DFT results

compound & space group & case & functional & remark & result \\
\hline
KCuSe & P6₃/mmc & neutral K self-interstitial (Kᵢ), 24-atom cell & HSE06 & doubtful & net spin moment of the cell 0.000 μB; largest spin moment on one atom 0.000 μB \\
PdNi3 & P4/mmm & (110) surface, 3.6 Å film & mBEEF & - & net moment 0.72 μB per atom \\
TiPdAl (101̄0) surface & P6₃/mmc & 7.7 Å film & MS-B86bl & - & work function 4.67 eV \\
Ta3WS6Se2 & Imm2 & - & r2SCAN+D3(BJ) & - & density of states within about 0.4 eV of the Fermi level 0.480 states/eV per atom \\
La₅As₄Bi (112̄0) surface & R3̄m & 8.7 Å film & PBEsol & - & surface energy 1.11 J/m² \\
La2Rh4Ga3Al & P-4m2 & neutral Rh vacancy (site 3 of 3), 30-atom cell & r2SCAN & - & density of states within about 0.4 eV of the Fermi level 0.538 states/eV per atom \\
NbMoSe₄ & - & neutral vacant Nb site (VNb) in a sheet, 36-atom cell, from the pure elements & optB88-vdW & doubtful: it includes the strain energy of another functional's geometry & defect formation energy 5.28 eV \\
MgLaRu & P31m & neutral vacant Ru site (VRu) (next to 6 La and 3 Mg), 27-atom cell & r2SCAN & - & density of states within about 0.4 eV of the Fermi level 0.543 states/eV per atom \\
Ti₄TaAl₅ (110) surface & P2/m & 7.7 Å film & optB88-vdW & - & density of states within about 0.2 eV of the Fermi level 0.986 states/eV per atom \\
BiNbO4 & P-1 & Hf substituting for Nb (site 2 of 2), 1 in 4 & r2SCAN & - & net spin moment of the cell 1 μB; largest spin moment on one atom 0.183 μB \\
Mg₂PbS₃ & - & (112̄0) surface slab, about 8 Å thick (on the ordered crystal's own axes), with Zn for the outermost Pb & HSE06 & - & computed band gap 2.07 eV \\
Cd₅STeSe₃ & Pm & - & LDA & doubtful: it includes the strain energy of another functional's geometry & energy of mixing from Cd5STe4 and Cd5SSe4 in the Cm structure 6.406 meV/atom \\